Computed values

* rhombohedral Y3TiCo8 in R3m: DFT-PBEsol magnetic moment 0.50 Bohr magnetons per atom
* tetragonal Hf2MnIr2NiAl2 in P-4m2: DFT-r2SCAN bulk modulus B 206 GPa
* trigonal ordered Mg0.375Hg0.125Zn0.5S in P3m1: DFT-HSE06 cell volume per atom 21.7 A^3/atom
* trigonal In3Al3P4As2 in P3m1, biaxial ε_∥ = +1%, (0001) plane: DFT-PBEsol directionally averaged hole effective mass (harmonic mean) 0.229 m_e, energy relative to the unstrained structure 2.018 meV per atom, direction-averaged in-plane stress σ_ip (positive for tension) 1.468 GPa
* tetragonal CoNi3 in I4/mmm: DFT-PBEsol elastic constant C33 331.2 GPa, elastic constant C44 163.3 GPa, ν_H 0.284, aggregate compressional wave velocity V_P 6.453 km/s, isotropic aggregate V_S 3.543 km/s, Debye temperature from elastic constants 538.9 K
* tetragonal MgSc2Fe in P4/mmm, biaxial ε_∥ = +2%, (001) plane: DFT-PBEsol cell volume per atom 19.1 A^3/atom
* cubic RhCoCdAl in F-43m: DFT-r2SCAN (remark: doubtful: the cells may be in different spin or electronic states, so their differences needn't come from the stated change) lowest q = 0 optical phonon frequency ν_opt (minus sign if imaginary) 190.1 cm-1
* antifluorite rubidium(I) oxide in Fm-3m, under an applied pressure of 2 GPa: DFT-HSE06 a-axis lattice constant 6.629 Å, volumetric mass density 4.263 g/cm^3, average nearest-neighbour interatomic distance 2.870 Å, shortest Rb nearest-neighbour distance 2.870 Å, maximum first-shell bond length around rubidium 2.870 Å, (V − V_0)/V_0 -6.288 %; vs experiment: Rb2O (Fm-3m) at ambient pressure: density = 4 g/cm³; Rb2O (cubic, Fm-3m) at ambient pressure: a = 6.742 Å
* tetragonal BaRu2GeP in I4mm: rSCAN near-Fermi-level density of states (DOS, window half-width ≈ 0.2 eV) 0.430 states/eV per atom
* tetragonal ordered Ba0.5Sr0.5AuSCl in P4mm: PET-MAD-S 1.6 (machine-learned potential) (remark: without LO-TO splitting) ω_max(Γ) 243 cm-1
* tetragonal HfTiMoPd in P4mm: GAM Debye temperature from elastic constants 341.0 K
* La8Sb2Te4SeS in C2/m: DFT-r2SCAN cell volume per atom 32.7 A^3/atom